First-principles data

formula, space group, system, theory, result
Ge4SeS3, P-1, "Ru on Ge's site, an ordered alloy, on the 2i site with 3 S neighbours at a mean 2.44 Å", r2SCAN+rVV10, Bader charge of the Ru atom (defect charge 0) 0.47 e; Bader charge of the Ru atom (defect charge -1) 0.34 e
galena (PbS), -, lead-site ruthenium (RuPb), r2SCAN+rVV10, Bader charge of the Ru atom (defect charge +3) 1.03 e; Bader charge of the Ru atom (defect charge +2) 0.96 e; Bader charge of the Ru atom (defect charge +1) 0.87 e; Bader charge of the Ru atom (defect charge 0) 0.69 e